First-principles data

VTcO6 in P1
functional: r2SCAN meta-GGA
electronic permittivity: 5.98
lowest optical vibration: 92 cm⁻¹
highest vibration at Γ, with the longitudinal shift: 1006 cm⁻¹
largest principal refractive index: 2.81
largest principal Born charge of V: 8.61 e